the gas-phase dissociative ionization e⁻ + Cu(acac)(NMe3) → Cu(NMe3) + acac⁺ (rearranged) + 2 e⁻, acac: acetylacetonato | r2SCAN-D4//ωB97X-D3(BJ) (remark: not checked against measurements) | thermochemical threshold energy at 0 K: 12.51 eV
gallium arsenide (GaAs), gallium on the arsenic site, charge-state-specific ground-state geometry | DD-r2SCAN (remark: the spin is unsure) | lowest principal value of the elastic dipole (positive if it expands the crystal) (charge 0): -2.9 eV | middle principal value of the elastic dipole (positive if it expands the crystal) (charge 0): 6.4 eV | highest principal value of the elastic dipole (positive if it expands the crystal) (charge 0): 6.4 eV
fluorinated monoclinic ZrO2(-111), with 18.0 F per nm², reaction Zr* + 4 F* + 2 HCOOH(g) → Zr vacancy + ZrF2(HCOO)2(g) + 2 HF(g) at a top Zr atom (originally bonded to 6 F; already out on the surface, 6.4 Å from its lattice site), in a rebuilt form of the surface, 1.33 nm² cell | HSE06-D3(BJ)//r2SCAN+rVV10 (remark: r2SCAN+rVV10 missed its lab check on which materials etch; the surface has many rebuilt forms, and lower ones may exist; the surface is metastable, as it has a lower form) | overall reaction energy per atom removed: 2.89 eV
pristine TiN(100), ordered monolayer of the thiol C8H18S (R-SH → RS* + ½ H2, R = octyl) | r2SCAN+rVV10 on rev-vdW-DF2 geometries (remark: this kind of calculation missed its lab check) | packing density with the lowest energy per molecule (out of 3.2, 3.74 and 4.48): 3.20 molecules/nm²
aqueous-phase hydrolysis of the Sc-O linkage by water in the Sc(OH)2(H2O)-OSc(OH)2(H2O) cluster representing Sc2O3, hydrolysis pathway, in pure water, 3 extra water molecules treated explicitly | ωB97M-V/SMD//B3LYP-D4 (remark: this method missed its lab check; the metal has fewer neighbors than in many solids, so may react far more easily than its film; the metal may hold too few waters; ωB97M-V's barriers on metals are below measured ones; forms with a further bridge, which can be much lower, were left out) | gas-phase electronic part of the Gibbs energy barrier at 25 °C: 39.5 kJ/mol | continuum solvation part of the Gibbs energy barrier at 25 °C: -4.3 kJ/mol | zero-point part of the Gibbs energy barrier at 25 °C: -0.6 kJ/mol | thermal enthalpy part of the Gibbs energy barrier at 25 °C: -4.4 kJ/mol | entropic (-TΔS) part of the Gibbs energy barrier at 25 °C: 8.4 kJ/mol
YCl3 + SiH2Cl2 → Y(SiHCl2)Cl2 + HCl (silylation, gas phase) | ωB97X-D3(BJ) (remark: a species has a lower isomer; an atom bridges the metal and another atom in the product) | reaction entropy at 298 K and 1 bar: -3.5 J/(mol K) | zero-point contribution to the reaction enthalpy: -7.1 kJ/mol
interfacial Ti in the Ir(111)/N-TiN(111) coincidence interface (N-terminated TiN), minimum-energy site, areal solute density 1/1.02 nm⁻², commensurate 16:13 surface cells, θ = 13.9°, ε(TiN) = 0.8%, 0.8% | DFT-r2SCAN (remark: an idealized interface, with no sites tried inside the TiN) | shortest Ti-N distance from the solute: 2.06 Å | shortest Ti-Ir distance from the solute: 2.58 Å | Bader charge of the Ti solute: 1.73 e | Voronoi volume of the Ti solute: 13.3 Å³
rutile germanium dioxide in P42/mnm, tetragonal, fluorine-for-oxygen substitution paired with an arsenic-for-germanium substitution, charge +1, spin 1/2, about Cs symmetry, nucleus: F with 2 Ge at 1.92 to 1.98 Å, part of the defect, 2.25 Å from the atom with the most spin | PBEsol on HSE06 geometries (remark: this charge is never the stable one) | net spin on the atom (in its Voronoi cell): 0.059 electrons